Calculated properties

Calculations on hexagonal ThRaN2 (P6_3/mmc) with r2SCAN meta-GGA yield an elastic shear modulus of 49 GPa and a modulus of elasticity of 128 GPa.
Calculations on trigonal Ba2CsAsH2 (P-3m1) with r2SCAN+D3 yield a formation energy from the elements of -0.77 eV atom⁻¹.
With r2SCAN meta-GGA, we obtain for monoclinic TaNa3Cs2O5 (C2/c) a volume per atom of 17.0 Å^3/atom.
Calculations on CuCdSb (F-43m) with r2SCAN+rVV10 yield a volume per atom of 20.6 Å^3/atom.
With r2SCAN meta-GGA, we obtain for hexagonal GaInO3 (P6_3/mmc) a DOS effective mass of electrons m_de of 0.23 m_0, a m*_e along the lightest axis of 0.22 m_0, a maximum directional electron effective mass of 0.23 m_0, an energy of the next band above the CBM at the same k-point, relative to the CBM of 2.38 eV, a density of states effective mass of holes m_dh of 7.77 m_0 and a hole effective mass in the lightest direction of 1.51 m_0.
Calculations on PNCl2 (Cmc21) with r2SCAN+rVV10 yield a hole effective mass in the heaviest direction of 3.79 m_0, a splitting between the top two valence bands at the VBM of 0.28 eV, a smallest vertical gap to the next band up among states near the conduction band edge of 0.50 eV, a minimum VB1–VB2 splitting over states near the VBM of 0.00 eV and a limited DOS effective mass of electrons of 2.92 m_0.
With r2SCAN meta-GGA, we obtain for cubic Cu4MgY (F-43m) a volume per atom of 15.3 Å^3/atom.
With r2SCAN, from the optical spectrum, we obtain for AcSn4 (Cmmm) a plasma frequency ω_p of the free electrons of 5.36 eV.
Calculations on fluorite-type HgF2 with r2SCAN with spin-orbit coupling yield a r2SCAN valence-band split-off energy of 0.483 eV, a r2SCAN spin splitting at the valence band maximum of 0.000 meV, a Rashba parameter at the VBM (r2SCAN) of 0.00 eV Å, a spin splitting at the bottom of the conduction band with the r2SCAN meta-GGA of 0.000 meV and a Rashba parameter at the conduction band minimum (r2SCAN) of 0.00 eV Å.
With a learned potential, at 300 K with vibrations, on a structure that the potential relaxed and DFT didn't, we obtain for Y2Os3Al7Si2 (Cmcm) a finite-temperature volume V at 300 K (MLIP, vibrations included) of 16.39 Å^3/atom.
With r2SCAN meta-GGA, we obtain for cubic AgK3F4 (Pm-3m) a minimum optical vibrational frequency of 38 cm-1 and a spectral width with ε′ < 0 between 30 and 330 cm⁻¹ of 169 cm-1.
With HSE06 with spin-orbit coupling, we obtain for hexagonal W7Hg3As2S12 (P-6) a HSE06+SOC band gap of 1.38 eV, a HSE06 spin-splitting energy ΔE at the VBM of 503 meV, a HSE06 spin splitting at the conduction band minimum of 21 meV, a valley splitting Δ_v of the valence band edge at the HSE06 level of 503 meV and a difference between the minimum direct gap and the fundamental gap (HSE06+SOC) of 0.00 eV.
Calculations on monoclinic KBr2Cl (P2_1/m) with a fit to the RPA's screening (on r2SCAN's bands) yield a screening parameter μ of 1.06 Å⁻¹.
With r2SCAN+rVV10, we obtain for monoclinic Cd2SrSbP (P2_1/m) a DOS effective mass of electrons m_de of 0.50 m_0, a m*_e along the lightest axis of 0.15 m_0, a maximum directional electron effective mass of 3.14 m_0, an energy of the next band above the CBM at the same k-point, relative to the CBM of 0.48 eV, a density of states effective mass of holes m_dh of 0.32 m_0 and a hole effective mass in the lightest direction of 0.09 m_0.
Calculations on Rh3Cd2Sn (P-3m1) with DFT (PBEsol) yield a formation energy from the elements of -0.32 eV atom⁻¹.
Calculations on hexagonal Zr5GeSb3 (P6_3/mcm) with DFT (PBEsol) yield a PBEsol orientation-averaged coefficient of linear thermal expansion α at 300 K in the full quasiharmonic approximation of 9.7 ppm/K and a PBEsol thermal expansion mode cancellation ratio −α_neg/α_pos at 300 K of 0.0 %.
Calculations on cubic GaAcO3 (Pm-3m) with r2SCAN meta-GGA yield an elastic shear modulus of 113 GPa and a modulus of elasticity of 283 GPa.
With DFT (PBEsol), we obtain for cubic BeRu2Nb (Fm-3m) an ω_log of 20.5 meV, a London magnetic penetration depth of the defect-free crystal of 45 nm, a ξ_0 (clean limit) of 1583 nm and an electron–phonon coupling constant times mean square phonon energy of 224 meV².
Calculations on Y3Au3Sb4 (I-43d) with r2SCAN meta-GGA yield a formation energy from the elements of -0.93 eV atom⁻¹.
With r2SCAN+rVV10, we obtain for hexagonal GaPtSr2Ge2 (P-6m2) a formation energy from the elements of -0.78 eV atom⁻¹.
With r2SCAN meta-GGA, we obtain for tetragonal Zr2SrBa2O7 (I4/mmm) an ion-clamped dielectric constant of 4.18, a minimum optical vibrational frequency of -25 cm-1 and a highest phonon frequency at Γ with the non-analytical term correction of 763 cm-1.
With r2SCAN+rVV10, we obtain for monoclinic Hf2BaSe4 (P2/m) a transparency bandwidth above the lowest plasmon energy of 0.11 eV, a bandwidth of hyperbolic dispersion of 0.58 eV, a chroma in the L*a*b* color space of 11, a lightness in CIE L*a*b* colour space of 52, an a* (redness/greenness) of -5 and a b* of -10.
Calculations on RhBe3 (P-3m1) with r2SCAN with the coupling to phonons yield a r2SCAN Sommerfeld coefficient of 3.46 mJ/(mol K²).
With r2SCAN meta-GGA, we obtain for MgZrS2 (P63/mmc) a net magnetic moment μ of 0.00 μB per atom.